Simulation summary

[r2SCAN meta-GGA] barium thorium scandium silicide BaThSc2Si2 [P4/nmm]: net spin moment = 0.09 μ_B/atom
[r2SCAN meta-GGA] Ba-Pt-Ag compound Ba2PtAg [Amm2]: mean atomic volume = 32.4 A^3/atom
[LDA (charged gate)] CH3|Si6|CH3 at −3% strain with 11×10¹² electrons per cm²: Stark shift of the band gap = -82 meV, gate voltage = 2.29 V, capacitance-equivalent thickness t_CET = 1.72 nm
[r2SCAN meta-GGA] lanthanum aluminum silicide LaAlSi2 [P-3m1], (10-11)-oriented surface: surface energy = 0.86 J/m²